First-principles data

When Hf2CuPd (Pmm2) (3 + 3 superlattice) is calculated with DFT (r2SCAN), the mean bond length at the Cu site for 14-fold coordination is 2.940 Å.